Calculated properties

Crystal & Space group & Functional & Remark & Result \\
\hline
AsBNb$_{2}$ & P6$_{3}$/mmc, hexagonal & PBEsol & - & average volume per atom 14.5 Å3/atom \\
Mg$_{4}$STe$_{3}$ & R3m, rhombohedral & PBEsol & without LO-TO splitting & highest-frequency Γ mode without LO–TO splitting 358 cm-1 \\